{"compound": "Be1 Li1 P1", "space_group": "F-43m", "system": "bands: hse06, direction: fastest, kelvin: 300, field: 100, length: 50, screening: 0.054, deformation: 0.71", "method": "ensemble Monte Carlo (on r²SCAN's valleys corrected by HSE06, with an input set by hand)", "remark": "with an input chosen by hand", "mean electron velocity over the first 50 nm of travel (E = 100 kV/cm) [10⁷ cm/s]": 1.65, "μ_e along the field (Monte Carlo) [cm²/Vs]": 780}
{"compound": "Al3 In2 Li1 S8", "space_group": "R3m", "system": "bands: hse06, direction: fastest, kelvin: 300, field: 100, length: 50", "method": "ensemble Monte Carlo (on r²SCAN's valleys corrected by HSE06)", "mean electron velocity over the first 50 nm of travel (E = 100 kV/cm) [10⁷ cm/s]": 2.01, "μ_e along the field (Monte Carlo) [cm²/Vs]": 550}
{"compound": "AgGaS2", "space_group": "Pmc21", "system": "bands: hse06, direction: fastest, kelvin: 300, field: 100, length: 50", "method": "ensemble Monte Carlo (on r²SCAN's valleys corrected by HSE06)", "mean electron velocity over the first 50 nm of travel (E = 100 kV/cm) [10⁷ cm/s]": 2.51, "μ_e along the field (Monte Carlo) [cm²/Vs]": 610}
{"compound": "Zn3TeSe2", "space_group": "Imm2", "system": "bands: hse06, direction: fastest, kelvin: 300, field: 100, length: 50", "method": "ensemble Monte Carlo (on r²SCAN's valleys corrected by HSE06)", "mean electron velocity over the first 50 nm of travel (E = 100 kV/cm) [10⁷ cm/s]": 3.51, "μ_e along the field (Monte Carlo) [cm²/Vs]": 970}
{"compound": "Ag1 As1 Ga2 S2", "space_group": "P-4m2", "system": "bands: hse06, direction: fastest, kelvin: 300, field: 100, length: 50", "method": "ensemble Monte Carlo (on r²SCAN's valleys corrected by HSE06)", "mean electron velocity over the first 50 nm of travel (E = 100 kV/cm) [10⁷ cm/s]": 3.49, "μ_e along the field (Monte Carlo) [cm²/Vs]": 1500}
{"compound": "Cd2GaSbS2", "space_group": "Cmc21", "system": "bands: hse06, direction: fastest, kelvin: 300, field: 100, length: 50", "method": "ensemble Monte Carlo (on r²SCAN's valleys corrected by HSE06)", "mean electron velocity over the first 50 nm of travel (E = 100 kV/cm) [10⁷ cm/s]": 3.95, "μ_e along the field (Monte Carlo) [cm²/Vs]": 1400}
{"compound": "Al1 Cd1 Cu1 Hg1 Te4", "space_group": "I-4", "system": "bands: hse06, direction: fastest, kelvin: 300, field: 100, length: 50", "method": "ensemble Monte Carlo (on r²SCAN's valleys corrected by HSE06)", "mean electron velocity over the first 50 nm of travel (E = 100 kV/cm) [10⁷ cm/s]": 4.04, "μ_e along the field (Monte Carlo) [cm²/Vs]": 1500}
{"compound": "K3InP2", "space_group": "Ibam", "system": "bands: hse06, direction: fastest, kelvin: 300, field: 100, length: 50", "method": "ensemble Monte Carlo (on r²SCAN's valleys corrected by HSE06)", "mean electron velocity over the first 50 nm of travel (E = 100 kV/cm) [10⁷ cm/s]": 1.79, "μ_e along the field (Monte Carlo) [cm²/Vs]": 230}
{"compound": "BaZnOS", "space_group": "P63mc", "system": "bands: hse06, direction: fastest, kelvin: 300, field: 100, length: 50", "method": "ensemble Monte Carlo (on r²SCAN's valleys corrected by HSE06)", "mean electron velocity over the first 50 nm of travel (E = 100 kV/cm) [10⁷ cm/s]": 1.03, "μ_e along the field (Monte Carlo) [cm²/Vs]": 150}
{"compound": "Al1 In1 Mg1 S4", "space_group": "Imma", "system": "bands: hse06, direction: fastest, kelvin: 300, field: 100, length: 50", "method": "ensemble Monte Carlo (on r²SCAN's valleys corrected by HSE06)", "mean electron velocity over the first 50 nm of travel (E = 100 kV/cm) [10⁷ cm/s]": 1.05, "μ_e along the field (Monte Carlo) [cm²/Vs]": 190}
{"compound": "Ga1 In1 Se3", "space_group": "R3m", "system": "bands: hse06, direction: fastest, kelvin: 300, field: 100, length: 50", "method": "ensemble Monte Carlo (on r²SCAN's valleys corrected by HSE06)", "mean electron velocity over the first 50 nm of travel (E = 100 kV/cm) [10⁷ cm/s]": 3.26, "μ_e along the field (Monte Carlo) [cm²/Vs]": 920}
{"compound": "ordered Mg0.5Cd0.5Sn0.5Ge0.5P2", "space_group": "I-4", "system": "bands: hse06, direction: fastest, kelvin: 300, field: 100, length: 50", "method": "ensemble Monte Carlo (on r²SCAN's valleys corrected by HSE06)", "mean electron velocity over the first 50 nm of travel (E = 100 kV/cm) [10⁷ cm/s]": 1.40, "μ_e along the field (Monte Carlo) [cm²/Vs]": 2100}
{"compound": "InAlSe3", "space_group": "Cm", "system": "bands: hse06, direction: fastest, kelvin: 300, field: 100, length: 50, height: 0.8", "method": "ensemble Monte Carlo (on r²SCAN's valleys corrected by HSE06, with an input set by hand)", "remark": "with an input chosen by hand", "mean electron velocity over the first 50 nm of travel (E = 100 kV/cm) [10⁷ cm/s]": 2.39, "μ_e along the field (Monte Carlo) [cm²/Vs]": 430}
{"compound": "Ruddlesden-Popper Ba2SnO4", "space_group": "I4/mmm", "system": "bands: hse06, direction: fastest, kelvin: 300, field: 100, length: 50, height: 2.16", "method": "ensemble Monte Carlo (on r²SCAN's valleys corrected by HSE06, with an input set by hand)", "remark": "with an input chosen by hand", "mean electron velocity over the first 50 nm of travel (E = 100 kV/cm) [10⁷ cm/s]": 0.61, "μ_e along the field (Monte Carlo) [cm²/Vs]": 82}
{"compound": "chalcopyrite ZnGeAs2", "system": "bands: hse06, direction: fastest, kelvin: 300, field: 100, length: 50", "method": "ensemble Monte Carlo (on r²SCAN's valleys corrected by HSE06)", "mean electron velocity over the first 50 nm of travel (E = 100 kV/cm) [10⁷ cm/s]": 3.80, "μ_e along the field (Monte Carlo) [cm²/Vs]": 16000}
{"compound": "rutile GeO2", "space_group": "P42/mnm", "system": "bands: hse06, direction: fastest, kelvin: 300, field: 100, length: 50", "method": "ensemble Monte Carlo (on r²SCAN's valleys corrected by HSE06)", "mean electron velocity over the first 50 nm of travel (E = 100 kV/cm) [10⁷ cm/s]": 1.52, "μ_e along the field (Monte Carlo) [cm²/Vs]": 470}
{"compound": "Ag1 As2 Ga2 In1 S2", "space_group": "Pmm2", "method": "ensemble Monte Carlo (on r²SCAN's valleys corrected by HSE06)", "mean electron velocity over the first 50 nm of travel (E = 100 kV/cm) [10⁷ cm/s]": 4.51, "electron drift velocity under an applied field of 100 kV/cm [10⁷ cm/s]": 0.87}